Calculated properties

* sphalerite ZnTe, Zr_{Zn} defect: HSE06 nearest-neighbour Zr–Zn distance, charge state -1 2.82 Å, zirconium displacement from the lattice site in the -1 charge state 2.57 Å